Calculated properties

wurtzite-structure ZnO alloyed with Mg at 50% cation-site occupancy, Mg atoms filling entire columns along c, no applied stress or strain, modeled with a Zn<sub>24</sub>Mg<sub>24</sub>O<sub>48</sub> cell by GGA-PBEsol (remark: the same calculation in HSE06 missed its lab check) → theoretical E<sub>gap</sub> (counting any defect levels) 1.91 eV
N-for-O substitution at the (010)-plane 180° ferroelectric domain wall in o-phase (Pca2_1) ZrO<sub>2</sub>, DW type: locally Pbca with tetragonal pattern inverted and no polar-layer offset, charge: -1, defect position in nonpolar parent cell: (0.25, 0.75, 0.25), site: 3-fold O, DW area per defect: 54 Å², DW motion: O through the cation plane by HSE06 on r2SCAN+rVV10 geometries (remark: not checked against measurements; uncorrected for its images' field, which can attract the wall) → energy barrier for the domain wall to step through the defect in the easier direction 0.734 eV, energy barrier for the domain wall to step through the defect in the harder direction 0.794 eV, highest overall energy barrier for domain-wall motion past the defect in the easier direction 0.831 eV, maximum cumulative energy rise as the domain wall passes the defect, harder direction 0.853 eV
Ge (Fd-3m), In_Ge at the (111) extrinsic stacking fault, charge q = -1, vs. the same site in the bulk crystal by PBEsol on rescaled r2SCAN geometries (VASP) (remark: not checked against measurements) → segregation energy in a cubic-stacked layer 1.2 Å from the fault centre 0.009 eV, E<sub>site</sub> at d = 2.0 Å from the fault center (hexagonal layer) -0.012 eV, E<sub>site</sub> at d = 4.5 Å from the fault center (hexagonal layer) -0.018 eV
Si DB with three Si nearest neighbours near the interface of Si(001)/SiO<sub>2</sub>/HfO<sub>2</sub>, 0.6 Å into the Si from interface 4, the lower (001) face of Si against SiO2, total charge 0, reaction: Si-H + H2O → Si-OH + H2 by HISS (remark: one path at one site in one model; an end point may not be fully relaxed; more than one step, with one saddle converged; not checked against measurements) → E<sub>TS</sub> − [E(neutral passivated site) + E(H<sub>2</sub>O, gas)] 2.20 eV
low quartz (O<sub>2</sub>Si), P dopant on a Si site complexed with a F dopant on an O site (P<sub>Si</sub>–F<sub>O</sub>), charge +1, spin 1/2, about C1 symmetry, nucleus: O with 1 P at 1.54 Å and 1 Si at 1.69 Å, 1.54 Å from the atom with the most spin by HSE (remark: this charge is never the stable one) → isotropic part of the ¹⁷O hyperfine tensor -43.4 MHz, b(¹⁷O) in A∥ = a + 2b -20.0 MHz, ¹⁷O quadrupolar coupling constant C<sub>Q</sub> -6.80 MHz, asymmetry parameter of the electric-field-gradient (EFG) tensor 0.38, local spin population from Voronoi analysis 0.107 electrons, local s-channel spin population (PAW-sphere projection) 0.005 electrons
Si–O bond cleavage by H2O in the zirconium silicate cluster Si(OH)<sub>3</sub>-OZr(OH)<sub>3</sub> in aqueous solution, associative route in pure H₂O, 3 explicit waters in addition to the reactants by PBE0-D3(BJ)/SMD//B3LYP-D4 (remark: this method missed its lab check; the metal has fewer neighbors than in many solids, so may react far more easily than its film; the metal may hold too few waters; forms with a further bridge, which can be much lower, were left out) → Gibbs free energy barrier at 25 °C (largest rise from the reactants or any preceding minimum) 78.7 kJ mol⁻¹, log10 of the per-bond transition state theory rate in s⁻¹ at 25 °C in pure H2O -1.0
the reaction Al(Me-amd)Cl* → AlCl* + Me-amd* on Al/Sc-terminated Al3Sc(111), Me-amd: N,N'-dimethylacetamidinate by optB88-vdW//rev-vdW-DF2 (remark: the same calculation in rev-vdW-DF2 missed its lab check) → intrinsic activation energy of the surface step, from the adsorbed reactant 0.37 eV
five-coordinate site of α-AlF<sub>3</sub>(01-12), reaction Al* + 3 F* + en(g) → Al vacancy + AlF3(en)(g) (en = ethylenediamine) at a top Al atom (originally bonded to 5 F), 1.92 nm² slab cell by rev-vdW-DF2//r2SCAN+rVV10 (remark: not checked against measurements) → overall energy of reaction per atom etched 2.81 eV
diamond cubic Si (Fd-3m), substitutional Se atom (Se<sub>Si</sub>), q = +1, 1 unpaired spin, defect density 1e20 cm⁻³, without phonon-carrier scattering by PBEsol (partly with r2SCAN force constants) + T-matrix and Boltzmann transport (remark: the same calculation in r2SCAN missed its lab check on dopants that give free carriers; leaves out scattering by the defect's spin or reorientation; from a small supercell, whose images affect the defect strongly) → κ<sub>lat</sub> at 300 K with the defects modeled as pure mass disorder 82.9 W/(m·K), lattice thermal conductivity κ<sub>L</sub> at 300 K including only the force-constant perturbation of the defect 83.5 W/(m·K)
cubic O<sub>3</sub>Y<sub>2</sub> (Ia-3), Sb dopant on an Y site (Sb<sub>Y</sub>), charge 0, on the Y site with 6 O at 2.28 Å, atom: Sb with 6 O at 2.14 to 2.52 Å, part of the defect by r²SCAN → net Bader charge on Sb in the ground state 1.92 e
C<sub>2</sub>F<sub>3</sub>⁺ formation from gas-phase C<sub>2</sub>F<sub>3</sub>Br (e⁻ + C<sub>2</sub>F<sub>3</sub>Br → C<sub>2</sub>F<sub>3</sub>⁺ + Br + 2e⁻), parent molecule: bromotrifluoroethylene by ωB97M-V//ωB97X-D3(BJ) (remark: a ground state's spin is unsure) → thermodynamic threshold energy at 0 K 13.35 eV
CH<sub>3</sub>CHCHC(CH<sub>3</sub>)O adsorbed on the Si-terminated CoSi<sub>2</sub>(111) surface by rev-vdW-DF2 (remark: this method missed its lab check) → E<sub>ads</sub> (negative if bound) -1.66 eV, formation energy E<sub>f</sub> with respect to gaseous CH<sub>4</sub>, H<sub>2</sub>O and H<sub>2</sub> 3.74 eV
two-atom system of uncharged Rb and Lu in free space, in the lowest electronic state located by scalar-relativistic r2SCAN → highest occupied orbital eigenvalue ε<sub>H</sub> at 2.4 Å -2.37 eV, highest occupied orbital eigenvalue ε<sub>H</sub> at 2.6 Å -2.35 eV, highest occupied orbital eigenvalue ε<sub>H</sub> at 2.8 Å -2.28 eV, highest occupied orbital eigenvalue ε<sub>H</sub> at 3 Å -2.19 eV, highest occupied orbital eigenvalue ε<sub>H</sub> at 3.25 Å -2.07 eV
clean Si<sub>0.5</sub>Ge<sub>0.5</sub>(001)-(2×1) surface, pseudomorphically strained to Si (−2.0% strain), reaction AsH3(g) → AsH2* + H* (dissociative adsorption) at the two atoms of one dimer (bare Si and bare Si), in-plane supercell area 2.36 nm² by transition-state theory on RPBE//r2SCAN+rVV10 (remark: r2SCAN+rVV10 missed its lab check on barriers; one random arrangement of the alloy) → log10 of the gas-surface reaction rate in s⁻¹ per free site at a reactant gas pressure of 1 Torr and 400 °C 0.1, log10 of the gas-surface reaction rate in s⁻¹ per free site at a reactant gas pressure of 1 Torr and 600 °C 0.7, log10 of the gas-surface reaction rate in s⁻¹ per free site at a reactant gas pressure of 1 Torr and 800 °C 1.1, log10 of the gas-surface reaction rate in s⁻¹ per free site at a reactant gas pressure of 1 Torr and 1000 °C 1.4, log₁₀ of the first-order rate constant for reaction from the adsorbed state, in s⁻¹, at 400 °C 7.8, log₁₀ of the first-order rate constant for reaction from the adsorbed state, in s⁻¹, at 600 °C 8.9
Mo (Im-3m), substitutional Fe on the Mo site at the 1/2⟨111⟩ edge dislocation, b = 1/2⟨111⟩, line direction ⟨112⟩, slip plane (110), defect spacing of 7.7 Å along the line by GGA-PBEsol → nearest-neighbor distance of Fe at the dislocation core 2.38 Å, Löwdin atomic charge of Fe at the dislocation core 0.31 e, distance of the lowest-energy site from the dislocation core centre 0.9 Å, Voronoi excess volume of its most favourable core site before segregation -3.3 %
the gas-phase dissociative electron attachment e⁻ + RhH(PF3) → Rh(PF3)⁻ + H by ωB97M-V//ωB97X-D3(BJ) (remark: not checked against measurements) → thermodynamic threshold energy at 0 K 1.52 eV